NTe (Cmcm), started as P21/c
functional: rev-vdW-DF2
calculated bandgap: 0.0 eV

CsRbNiCl5 (Imm2, orthorhombic)
functional: hybrid DFT (HSE06)
calculated bandgap: 1.8 eV